Calculated properties

formula & symmetry & case & functional & remark & surface energy [J/m2] \\
\hline
Hg$_2$MgS$_3$ (010) surface & Imm2 & 12.3 Å film & PET-MAD-S 1.6 (machine-learned potential) & - & 0.26 \\
Au$_2$BrCs$_3$ (110) surface & P4/mmm & 5.9 Å film & vdW-DF2 & doubtful: it includes the strain energy of another functional's geometry & 0.21 \\
Ir$_4$Ni (100) surface & I4/m & 8.9 Å film & vdW-DF-cx & doubtful: it includes the strain energy of another functional's geometry & 3.73 \\
IrPtSi & F-43m & (110) surface, 11.9 Å film & r²SCAN & - & 2.20 \\
Ba$_6$PdSr$_2$ (111) surface & Fm-3m & 7.2 Å film & HISS & doubtful: it includes the strain energy of another functional's geometry & 0.26 \\
Au$_2$SnSr$_3$ (110) surface & P4/mmm & 5.4 Å film & GGA-PBEsol & - & 0.56 \\
Ta$_5$Ti$_2$ (100) surface & I4/mmm & 4.9 Å film & r²SCAN & - & 2.34 \\
Au$_4$PtY$_5$ (101) surface & P4/mmm & 10.4 Å film & r²SCAN & - & 1.31 \\
CuMg$_4$Ni (101) surface & P4/mcc & 6.0 Å film & r²SCAN & - & 1.10 \\
CoPt (110) surface & I4$_1$/amd & 9.2 Å film & EAM (force field) & - & 2.74 \\
RhSi$_2$Ti$_2$ (100) surface & P4/mbm & 6.1 Å film & DFT-LDA & doubtful: it includes the strain energy of another functional's geometry & 2.63 \\
YPtGa4 & Cmcm & (110) surface, 8.1 Å film & HSE & doubtful: it includes the strain energy of another functional's geometry & 1.27 \\
Ta3WMo2 & Cmmm & (100) surface, 6.9 Å film & HSE & doubtful: it includes the strain energy of another functional's geometry & 3.02 \\
Al$_2$La$_3$Sn$_2$ (010) surface & Immm & 9.1 Å film & PET-OMAD-S (machine-learned potential) & - & 0.83 \\
Ag$_2$CaSe$_4$Te (110) surface & Imma & 14.1 Å film & r²SCAN & - & 0.25 \\
CoCu2Al3 & P3m1 & (11-20) surface, 8.2 Å film & r2SCAN+rVV10 & doubtful: it includes the strain energy of another functional's geometry & 1.69 \\
cubic ILi (110) surface & - & 8.4 Å film & r2SCAN+rVV10 & - & 0.29 \\
CaO$_3$Zr (010) surface & Cmcm & 15.5 Å film & GGA-PBEsol & - & 1.58 \\
Ga$_2$GeSe (110) surface & I-42d & 8.1 Å film & PET-OMAD-S (machine-learned potential) & - & 0.58 \\
HfN$_2$TiZr$_2$ (010) surface & Amm2 & 7.6 Å film & MACE-MPA-0 (machine-learned potential) & - & 2.03 \\
rutile WO2 & P42/mnm & (101) surface, 9.4 Å film & PET-OMAD-S (machine-learned potential) & - & 1.15 \\
Al$_3$Rh$_7$ (110) surface & C2/m & 7.8 Å film & GGA-PBEsol & - & 2.38 \\
N$_4$NbTaTi$_2$ (100) surface & I4/mmm & 10.8 Å film & GGA-PBEsol & - & 1.40 \\
ScHfP2 & R-3m & (11-20) surface, 12.9 Å film & r²SCAN & - & 1.71 \\
YZnRhGe2 & I-4m2 & (100) surface, 6.0 Å film & HSE12s & doubtful: it includes the strain energy of another functional's geometry & 1.50 \\
BCa$_2$Rh$_6$ (111) surface & Fm-3m & 14.0 Å film & GGA-PBEsol & - & 1.68 \\
IrSb (11-20) surface & P6$_3$/mmc & 12.0 Å film & HSE & doubtful: it includes the strain energy of another functional's geometry & 1.20 \\
RuSnTiV (110) surface & F-43m & 4.4 Å film & MACE-MPA-0 (machine-learned potential) & - & 1.57 \\
ScCo & Pm-3m & (110) surface, 13.0 Å film & r2SCAN+rVV10 & - & 2.05 \\
F$_8$Fe$_2$Hf (110) surface & I-42m & 10.4 Å film & PBEsol+U & doubtful: it includes the strain energy of another functional's geometry & 0.89 \\
MoV$_5$ (100) surface & C2/m & 11.0 Å film & HISS & doubtful: it includes the strain energy of another functional's geometry & 2.88 \\
Al$_2$GaMn (100) surface & I4/mmm & 7.5 Å film & r²SCAN & - & 1.35 \\